Simulation summary

Calculations on Ba2VSe3F2 (space group Pnma) with r²SCAN yield a volume of 24.8 Å³ per atom.